{"compound": "VPtS4", "space_group": "No. 12", "system": "sheet, number of layers: 1", "method": "v2-sregTM", "DOS near EF (about ±0.2 eV) [states/eV per atom]": 0.225, "spin polarization near EF [%]": 72.49, "max. atomic spin moment ms [μB]": 1.046}
{"compound": "TaCu2Al", "space_group": "No. 99", "system": "(110) surface plane, 4.0 Å thick film", "method": "r²SCAN+SOC", "DOS near EF (about ±0.2 eV) [states/eV per atom]": 0.688}
{"compound": "Sr2InSn", "space_group": "No. 225", "system": "(110) surface plane, 11.3 Å thick film", "method": "HSE06", "remark": "doubtful", "DOS near EF (about ±0.2 eV) [states/eV per atom]": 0.515}
{"compound": "Zr6PdSe2", "space_group": "P-62m", "system": "(10-10) surface, 12.9 Å film", "method": "r²SCAN+SOC", "DOS near EF (about ±0.2 eV) [states/eV per atom]": 0.917}
{"compound": "CoVS3", "space_group": "No. 11", "method": "r²SCAN", "DOS near EF (about ±0.2 eV) [states/eV per atom]": 0.409}
{"compound": "Ag4Zn5Al", "space_group": "No. 123", "system": "(110) surface plane, 7.9 Å thick film", "method": "HSE06", "DOS near EF (about ±0.2 eV) [states/eV per atom]": 0.277}
{"compound": "1T'-WTe2", "space_group": "P21/m", "system": "sheet, 1 layer", "method": "rev-vdW-DF2", "DOS near EF (about ±0.2 eV) [states/eV per atom]": 0.157}
{"compound": "AgInBi", "space_group": "No. 71", "method": "r²SCAN+SOC", "DOS near EF (about ±0.2 eV) [states/eV per atom]": 0.404}
{"compound": "Zr4NiBi2", "space_group": "No. 140", "system": "(101) surface plane, 11.5 Å thick film", "method": "r²SCAN", "DOS near EF (about ±0.2 eV) [states/eV per atom]": 0.882}
{"compound": "ZrPt4Pd", "space_group": "Cmcm", "system": "(010) surface, 17.8 Å film", "method": "LDA", "DOS near EF (about ±0.2 eV) [states/eV per atom]": 0.723}
{"compound": "Ca2Sc2Sb2P", "space_group": "No. 139", "method": "r²SCAN+SOC", "DOS near EF (about ±0.2 eV) [states/eV per atom]": 0.625}
{"compound": "InGa2B2Sb5", "space_group": "No. 160", "method": "LDA", "DOS near EF (about ±0.2 eV) [states/eV per atom]": 0.087}
{"compound": "bcc Au", "system": "(311) surface plane, 6.4 Å thick film", "method": "r²SCAN", "DOS near EF (about ±0.2 eV) [states/eV per atom]": 0.292}
{"compound": "PtCu2Al", "space_group": "No. 216", "method": "HSE06", "DOS near EF (about ±0.2 eV) [states/eV per atom]": 0.254, "average Fermi velocity [10⁵ m/s]": 12.69}
{"compound": "TiNbC2", "space_group": "No. 123", "system": "(110) surface plane, 8.8 Å thick film", "method": "rev-vdW-DF2", "DOS near EF (about ±0.2 eV) [states/eV per atom]": 0.259}
{"compound": "HfCoPt2", "space_group": "No. 139", "system": "(100) surface plane, 7.8 Å thick film", "method": "r²SCAN", "DOS near EF (about ±0.2 eV) [states/eV per atom]": 0.651, "spin polarization near EF [%]": -18.32, "max. atomic spin moment ms [μB]": 2.054}